Calculated properties

hexagonal KNaTe in #194
functional: r2SCAN+rVV10
G: 13 GPa
E: 30 GPa